According to LDA, orthorhombic Cl3K2Tl (space group Immm, No. 71) ((100)-plane biaxial strain: +1.5%) has a min. optical phonon freq. at Γ (imag. as negative) of 50.44 cm⁻¹.
At the BEEF-vdW level, tetragonal Hf4Zr (space group I4/m, No. 87) (keeping the Sc4Zr lattice) shows a theoretical bandgap energy of 0.00 eV.
At the r2SCAN level, trigonal MgO6Zn5 (space group P31m, No. 157) shows a CBM effective mass of 0.23 m_e.
According to r2SCAN-L, orthorhombic Ni2SnZr2 (space group Cmmm, No. 65) has a D(E) averaged from about 0.2 eV below to about 0.2 eV above E_F of 0.636 states/eV per atom.
At the r2SCAN+rVV10+SOC level, cubic F6PbTi (space group Fm-3m, No. 225) shows a theoretical bandgap energy of 4.05 eV.
According to r2SCAN, monoclinic P2SbSeY4 (space group P2/m, No. 10) has a formation enthalpy of -1.85 eV/atom.
According to PET-OMat-S (machine-learned potential), Ti2NiPt (space group P4mm) has a mean atomic volume of 14.9 A^3/atom.
According to PBEsol, tetragonal HfTiZn2 (space group P4mm, No. 99) has a c13 of 94.63 GPa, a c33 of 160.8 GPa, a c44 of 83.24 GPa, a VRH Poisson's ratio of 0.286, a v_L (polycrystal) of 4.554 km s⁻¹ and an aggregate shear-wave velocity V_S of 2.495 km s⁻¹.